Computed values

Calculations on LiFe2GaRh2O8 (P212121) with r2SCAN+U yield a MFP above which phonons contribute half of κL at 300 K from the Boltzmann transport equation with r²SCAN+U of 201.9 nm, a Γ_4ph/Γ_total of heat-carrying phonons at 300 K (r2SCAN+U, BTE) of 2.9 % and a normalised phonon thermal conductivity κph/κph,bulk at grain size d = 50 nm and T = 300 K (r2SCAN+U) of 25 %.

Calculations on La₂Ni₂In (P4/mbm, #127) with r2SCAN yield a formation energy of -0.4 eV atom⁻¹.